Hf₂FeZn in P4/mmm, no. 123; r2SCAN meta-GGA; unscreened Drude plasma frequency ħω_p 3.97 eV; minimum unscreened plasma energy over polarizations 3.65 eV; lowest plasmon energy ħω_pl 17.45 eV; absorptance averaged over the solar spectrum in the opaque limit 47 %; T_lum (film thickness 10 nm) 23 %; hyperbolic window width 0.00 eV